Calculated properties

compound; symmetry; case; functional; remark; result; experimental value
La3Ti2N3O4; I-4m2, #119; -; PBE; -; volume 13.6 Å³/atom; -
WNbO4; Cmmm, #65; uniaxial ε_[010] = -1.5%, ε⊥ = 0; LDA; -; calculated band gap 0.00 eV; -
α-elemental magnesium; -; -; BLYP; -; calculated band gap 0.00 eV; band gap = 0 eV (hex, a metal, no gap)
PbSiGe2; R3m, #160; -; PET-MAD-S 1.6 (machine-learned potential); without LO-TO splitting; highest zone-center phonon 371 cm-1; -